Simulation summary

[r2SCAN+D4] monoclinic Cd8S2Se5Te (Cm), neutral Se vacancy (VSe) (site 5 of 5), 32-atom cell, from the pure elements (remark: doubtful: it includes the strain energy of another functional's geometry): defect formation energy = 3.04 eV
[DFT-HSE06] rhombohedral SnGe3 (R3m), neutral Sn-on-Ge antisite (SnGe) (site 6 of 6), 32-atom cell, Ge-rich (remark: doubtful: it includes the strain energy of another functional's geometry): defect formation energy = 0.17 eV